Computed values

Sn on Mo's site beside an adatom of H in free-standing monolayer 2H-MoS2 by HSE06 (remark: such sites, shapes and spins missed their lab check) -> distance from the Sn atom to its nearest neighbour, S (charge +1) 2.43 Å, Bader charge of the Sn atom (charge +1) 1.52 e, distance from the H atom to its nearest neighbour, S (charge +1) 1.35 Å, height of the H atom above the sheet's outer atomic plane (charge +1) 1.18 Å, Bader charge of the H atom (charge +1) 0.05 e, net spin moment (charge 0) 1 μB